Computed values

* A15 Zr3Au (Pm-3n): r²SCAN E_form -0.38 eV per atom
* Pd3Au5 (P-4m2): r²SCAN E_form -0.10 eV per atom
* CuGaSiSe4 (I-4): HSE06 E_form -0.58 eV per atom
* Pb4TiO10 (P-1): r²SCAN E_form -1.40 eV per atom
* Ca3Ni2Ge3 (Cmcm): r²SCAN E_form -0.60 eV per atom
* Al2BiAs (P-4m2): r²SCAN+rVV10 E_form -0.23 eV per atom
* B2 CoBe: r²SCAN E_form -0.17 eV per atom
* Ca3TiV12O32 (C2/m): HSE06 E_form -2.65 eV per atom
* Cd2SiTe4 (I-4): r²SCAN E_form -0.36 eV per atom
* Ba2S3 (I41md): r²SCAN E_form -1.93 eV per atom
* Pb2Bi2Po5 (P-3m1): r²SCAN+rVV10 E_form -0.24 eV per atom
* Tl2Zn3F8 (C2/m): r²SCAN+rVV10 E_form -2.38 eV per atom
* CuZr4S8 (F-43m): r²SCAN E_form -1.67 eV per atom
* Lu3CuO6 (P-1): r²SCAN+U E_form -3.10 eV per atom
* Zr2Ir (Fd-3m): r²SCAN E_form -0.69 eV per atom
* Mo3S3Cl (R-3): r²SCAN E_form -0.89 eV per atom
* HfTi2C2 (C2/c): r²SCAN E_form -0.83 eV per atom
* InSbTe4 (C2/m): optB86b-vdW E_form -0.10 eV per atom
* CaCd3Se4 (P-43m): r²SCAN+rVV10 E_form -1.02 eV per atom
* Cd3TeO6 (P21/c): r²SCAN E_form -1.30 eV per atom
* Ag3ZnIn3 (R-3): r²SCAN E_form -0.01 eV per atom
* SmCoGe (Pnma): r²SCAN E_form -0.59 eV per atom
* Nb2Te (P4/nmm): r²SCAN E_form -0.34 eV per atom
* CaSc2Cu4Si4 (Immm): r²SCAN E_form -0.57 eV per atom